Computed values

DFT-PBEsol gives tetragonal Hf₄Nb₄Mo (I4/mmm) ([100] axis strained uniaxially by +2.4%) a calculated Eg of 0.00 eV.
DFT-r2SCAN gives trigonal In₄Bi (P3̄m1) a calculated Eg of 0.00 eV.